Computed values

Calculations on orthorhombic AsTe2Y3 in Immm with r2SCAN+rVV10 yield an interband contribution to ε2 at 3 eV of 5.2 and an interband contribution to ε2 at 5 eV of 9.1.

Calculations on tetragonal MgNi2Zn in I4/mmm with r²SCAN yield a modulus of the nickel nuclear quadrupole coupling e²Qq/h of 4.69 MHz, a highest-frequency Ni NQR line of 2.35 MHz, a principal EFG component Vzz at the Zn site of -1.28 ×10²¹ V/m², a Zn quadrupolar asymmetry parameter ηQ of 0.00, a modulus of the zinc nuclear quadrupole coupling e²Qq/h of 3.77 MHz and a highest-frequency Zn NQR line of 1.13 MHz.